monoclinic hafnium oxide, Sn_Hf-W_Hf pair, charge -2, spin 1, about C1 symmetry, nucleus: O with 2 Hf at 2.05 to 2.09 Å and 1 W at 2.08 Å, 2.08 Å from the atom with the most spin
functional: DFT-HSE06
isotropic ¹⁷O HFCC: 2.33 MHz
¹⁷O anisotropic HFCC A_aniso (A∥ = A_iso + 2A_aniso): -2.77 MHz
¹⁷O nuclear quadrupole coupling e²Qq/h: -3.05 MHz
asymmetry parameter η: 0.48
net spin within the atom's Voronoi cell: 0.079 electrons
N_s↑ − N_s↓ in the atom's PAW sphere: -0.001 electrons

alpha-alumina, Re_Al defect, charge +2, spin 1, about C1 symmetry, nucleus: O with 1 Re at 1.88 Å and 3 Al at 1.89 to 2.12 Å, 1.88 Å from the atom with the most spin
functional: DFT-HSE06
isotropic ¹⁷O HFCC: -0.68 MHz
¹⁷O anisotropic HFCC A_aniso (A∥ = A_iso + 2A_aniso): -6.11 MHz
¹⁷O nuclear quadrupole coupling e²Qq/h: -2.37 MHz
asymmetry parameter η: 0.31
net spin within the atom's Voronoi cell: 0.080 electrons
site-projected net spin of p character (PAW sphere): 0.035 electrons

monoclinic ZrO2 in P21/c, Hf on Zr's site next to Si on Zr's site, charge -1, spin 1/2, about C1 symmetry, nucleus: O with 1 Si at 1.66 Å, 1 Hf at 2.12 Å and 1 Zr at 2.22 Å, 1.66 Å from the atom with the most spin
functional: r2SCAN on HSE06 geometries
remark: in a test radical the isotropic part was over 25% off the all-electron value
isotropic ¹⁷O HFCC: -63.9 MHz
¹⁷O anisotropic HFCC A_aniso (A∥ = A_iso + 2A_aniso): -8.59 MHz